{"compound": "InGaZnO4 in the amorphous state", "system": "O atom (neighbours Ga at 1.85 Å (which has 3 O), Ga at 1.89 Å (4 O), In at 2.16 Å (5 O); 3.09 Å from the defect) at an O vacancy (charge +1; the missing O was bonded to 1 In, 1 Ga and 2 Zn; nearest metals Ga at 1.9 Å, Zn at 2.2 Å, Zn at 2.3 Å, In at 2.4 Å and Zn at 3.3 Å)", "method": "r2SCAN meta-GGA", "remark": "not checked against measurements; a learned potential made the glass; it may ionize in a larger cell; this form is never the stable one in HSE06", "isotropic ¹⁷O hyperfine coupling [MHz]": -63.7, "principal ¹⁷O hyperfine value (smallest in size) [MHz]": -54.8, "principal ¹⁷O hyperfine value (middle in size) [MHz]": -54.9, "principal ¹⁷O hyperfine value (largest in size) [MHz]": -81.5}